Computed values

HSE06 predicts that the Ti3Nb2Al2 (0001) surface (#166) (20.0 Å thick layer) (remark: doubtful: it includes the strain energy of another functional's geometry) has a surface energy γ of 2.53 J/m2.
r2SCAN+rVV10 predicts that the Pt2Pd8Sn (0 0 1) surface (#12) (11.9 Å thick layer) has a surface energy γ of 2.40 J/m2.
HSEsol predicts that the Mg2Cr2O7 (1 1 0) surface (#12) (14.8 Å thick layer) (remark: doubtful: it includes the strain energy of another functional's geometry) has a surface energy γ of 0.27 J/m2.
r2SCAN predicts that the Zr4N5 (0 0 1) surface (#12) (6.8 Å thick layer) has a surface energy γ of 1.42 J/m2.
WC predicts that the SrVCoP2 (1 0 0) surface (#119) (5.7 Å thick layer) (remark: doubtful: it includes the strain energy of another functional's geometry) has a surface energy γ of 1.71 J/m2.
HISS gives the ZrCu3 (0001) surface (#194) (8.4 Å thick layer) (remark: doubtful: it includes the strain energy of another functional's geometry) a surface energy γ of 1.78 J/m2.
BEEF-vdW gives the Mn2CoAl (1 1 0) surface (#99) (4.0 Å thick layer) (remark: doubtful: it includes the strain energy of another functional's geometry) a surface energy γ of 1.79 J/m2.
PET-OMAD-S (machine-learned potential) gives the GaAlAs2 (1 0 0) surface (#44) (7.4 Å thick layer) a surface energy γ of 0.39 J/m2.
r2SCAN gives the BaAg4Sb2 (1 0 0) surface (#136) (12.7 Å thick layer) a surface energy γ of 0.54 J/m2.
PBEsol predicts that the NbFeNiGa (1 0 0) surface (#119) (3.8 Å thick layer) has a surface energy γ of 2.28 J/m2.
PBEsol predicts that the (010) surface of Na2TiNi2S4 (C2/m) (7.0 Å film) has a surface energy γ of 0.81 J/m2.
MACE-MPA-0 (machine-learned potential) predicts that the Ga2Sn2Bi (1 0 1) surface (#139) (3.8 Å thick layer) has a surface energy γ of 0.48 J/m2.
r2SCAN predicts that the La2CoSi (11-20) surface (#160) (10.1 Å thick layer) has a surface energy γ of 0.97 J/m2.
r2SCAN predicts that the YGa3Al2 (11-20) surface (#164) (6.8 Å thick layer) has a surface energy γ of 0.97 J/m2.
r2SCAN+D3(BJ) gives the K4ZnSb2 (10-10) surface (#166) (5.1 Å thick layer) a surface energy γ of 0.34 J/m2.
PET-OMAD-S (machine-learned potential) predicts that the (001) surface of YRh4Ge2 (P42/mnm) (7.7 Å film) has a surface energy γ of 1.97 J/m2.
r2SCAN gives the Ta2CoSi2 (1 0 0) surface (#12) (12.6 Å thick layer) a surface energy γ of 2.66 J/m2.
HSE06 predicts that the Rb3HCl2 (11-20) surface (#164) (9.0 Å thick layer) has a surface energy γ of 0.22 J/m2.
PBEsol gives the ScFeC2 (1 0 0) surface (#129) (5.0 Å thick layer) a surface energy γ of 2.46 J/m2.
LDA gives the TiAu2Zn2 (1 1 0) surface (#63) (8.2 Å thick layer) (remark: doubtful: it includes the strain energy of another functional's geometry) a surface energy γ of 1.62 J/m2.
PET-OMat-S (machine-learned potential) gives the La3Pt3Ni (1 0 0) surface (#44) (8.1 Å thick layer) a surface energy γ of 0.90 J/m2.
HSE06 predicts that the Y2Sb (1 0 0) surface (#129) (4.4 Å thick layer) (remark: doubtful: it includes the strain energy of another functional's geometry) has a surface energy γ of 0.97 J/m2.
PET-OMat-S (machine-learned potential) predicts that the (100) surface of YNi2Al2 (I4/mmm) (3.9 Å film) has a surface energy γ of 1.49 J/m2.
PET-OMAD-S (machine-learned potential) predicts that the LaGa2Si2 (11-20) surface (#164) (12.8 Å thick layer) has a surface energy γ of 0.85 J/m2.
HSE06 predicts that the (10-11) face of KTO (KTaO3) (#148) (13.6 Å thick layer) has a surface energy γ of 0.51 J/m2.
HISS predicts that the VNi3 (0001) surface (#194) (8.2 Å thick layer) (remark: doubtful: it includes the strain energy of another functional's geometry) has a surface energy γ of 2.29 J/m2.
r2SCAN predicts that the TiIrP (10-10) surface (#189) (10.7 Å thick layer) has a surface energy γ of 2.33 J/m2.
r2SCAN+SOC gives the Pt5Zn2Al (1 0 0) surface (#55) (13.5 Å thick layer) (remark: doubtful: it includes the strain energy of another functional's geometry) a surface energy γ of 1.95 J/m2.
PBEsol gives the (0 1 0) face of tungsten diarsenide (WAs2) (#12) (4.9 Å thick layer) a surface energy γ of 1.64 J/m2.
rev-vdW-DF2 predicts that the (110) surface of RbAg3Te2 (C2/m) (13.0 Å film) (remark: doubtful: it includes the strain energy of another functional's geometry) has a surface energy γ of 0.38 J/m2.
r2SCAN+rVV10 predicts that the (010) surface of La5Sn2Ge (Pbam) (19.0 Å film) (remark: doubtful: it includes the strain energy of another functional's geometry) has a surface energy γ of 1.06 J/m2.
PBEsol predicts that the Ca5Pd2 (0 0 1) surface (#15) (7.6 Å thick layer) has a surface energy γ of 0.77 J/m2.